| formula | system | functional | remark | energy of reaction with all species adsorbed separately [eV] |
|---|---|---|---|---|
| step with initial state cyclo[C(C(C)(CH3))CCC(CH2)CHCH]* and final state cyclo[C(C(C)(CH3))CCC(CH)CHCH]* + H* on Ru (0001) | - | RPBE//rev-vdW-DF2 | not checked against measurements | 0.44 |
| CO2 dissociation to CO + O on Mo(110) with 10.7 preadsorbed CO per nm² | surface cell area 1.12 nm² | optB88-vdW//rev-vdW-DF2 | not checked against measurements | -0.88 |